compound; case; method; remark; result
OH-terminated amorphous SiO2 (4.1 OH nm⁻²); reaction RuCpEt(CO)2 → Ru(C5H5)Et(CO)* + CO (RuCpEt(CO)2 = dicarbonyl(cyclopentadienyl)(ethyl)ruthenium), 1.45 nm² supercell; r2SCAN+rVV10; "one patch of a glass that a learned potential made; the slab has a lower form"; "atoms-in-molecules (AIM) charge of the reacting O atom at the transition state -1.45 e; atoms-in-molecules (AIM) charge of the reacting Ru atom at the transition state 0.82 e; atoms-in-molecules (AIM) charge of the reacting C atom at the transition state 1.05 e"
OH-terminated amorphous Al2O3 (7.2 OH nm⁻²); "reaction Mo(CO)6 → Mo(CO)5* + CO at a full inhibitor layer of butyl(dimethylamino)dimethylsilane (bound by SiMe2(nBu)(NMe2) + H* → SiC6H15* + C2H7N; 2.7 per nm²), less one molecule per cell,, 1.11 nm² supercell"; r2SCAN+rVV10; "one patch of a glass that a learned potential made; the reference layer relaxed to a lower form; the slab has a lower form"; "atoms-in-molecules (AIM) charge of the reacting O atom at the transition state -1.43 e; atoms-in-molecules (AIM) charge of the reacting Mo atom at the transition state 1.54 e; atoms-in-molecules (AIM) charge of the reacting C atom at the transition state 1.08 e"
hydroxylated monoclinic HfO2(-111), with 2.3 terminal OH and 2.3 bridging OH per nm²; reaction O-H* + MoO2Cl2 → O-MoO2Cl* + HCl (first ligand exchange), 1.31 nm² cell; r2SCAN+rVV10; the saddle covers only part of the step; "Bader partial charge of the reacting oxygen atom at the transition state -1.24 e; Bader partial charge of the reacting hydrogen atom at the transition state 0.62 e; Bader partial charge of the reacting molybdenum atom at the transition state 2.66 e; Bader partial charge of the reacting chlorine atom at the transition state -0.74 e"